Task: estimate the HSE06 result for the (1 0 0) surface plane of ordered Ga0.2Al0.8N [I-4, No. 82] (13.9 Å thick layer).
Answer: E_vac − E_VBM 6.46 eV

Q: What does r²SCAN give for the (10-10) surface plane of Pb5SnS4Se2 [P-3m1, No. 164] (3.6 Å thick layer)?
A: The E_vac − E_VBM is 4.30 eV.